| formula | system | functional | remark | intrinsic coercive field from the path's steepest slope (forward) [MV/cm] | intrinsic coercive field from the path's steepest slope (backward) [MV/cm] |
|---|---|---|---|---|---|
| wurtzite AlN with 50% Er on the cation sublattice | zero pressure, single Al24Er24N48 SQS realization, uniform (no nucleation or domain walls) switching through the layered hexagonal structure | r2SCAN | the same calculation in r2SCAN+rVV10 missed its lab check; real films switch at far lower fields | 14.7 | 15.1 |